With r²SCAN with a full core hole, we obtain for an O atom (of a hydroxyl; neighbours Zn at 1.94 Å (which has 4 O), In at 2.09 Å (5 O); H at 0.972 Å; 0.97 Å from the defect) at interstitial H (charge +1; as a hydroxyl; nearest metals In at 2.6 Å, Ga at 2.7 Å, Zn at 2.7 Å, Zn at 2.8 Å and Ga at 3.0 Å) in InGaZnO4 (amorphous) (1 eV broadening, energy scale calibrated to ZnO's measured peak) (remark: not checked against measurements; a learned potential made the glass) a height of the only peak in the O K-edge absorption cross-section of 1.06 Mb.